PBE0@PBE predicts that a sheet of Ge2CO2 (+3% biaxial strain in its plane) has a calculated VBM–CBM gap of 3.7 eV.

PBEsol predicts that magnesium cobalt iron carbide (Mg<sub>2</sub>Co<sub>3</sub>Fe<sub>3</sub>C<sub>2</sub>) [P-4m2] has a calculated VBM–CBM gap of 0.0 eV.

rev-vdW-DF2 gives stannous fluoride (SnF<sub>2</sub>) [P4<sub>1</sub>2<sub>1</sub>2] (+2% biaxial strain parallel to (110), zero out-of-plane strain) a calculated VBM–CBM gap of 3.3 eV.

PBE predicts that ZrNb3Mo2N6 [P3m1] (+2.4% biaxial strain in the (0001) plane) has a calculated VBM–CBM gap of 0.0 eV.

HSE06@PBE gives barium lead zirconium oxide (BaPbZr<sub>2</sub>O<sub>6</sub>) [Pmm2] (uniaxial strain ε = +3% along [001]) a calculated VBM–CBM gap of 4.9 eV.

PBE predicts that Zr<sub>2</sub>GeSiO<sub>8</sub> [R3m] (under 1.5 GPa pressure) has a calculated VBM–CBM gap of 4.6 eV.

GW (G0W0 from PBE) gives half-Heusler TiPtGe (uniaxial strain ε = +1.6% along [001]) a calculated VBM–CBM gap of 1.2 eV.

PBEsol predicts that mercury zinc arsenide (HgZn<sub>4</sub>As<sub>3</sub>) [P4/mmm] has a calculated VBM–CBM gap of 0.0 eV.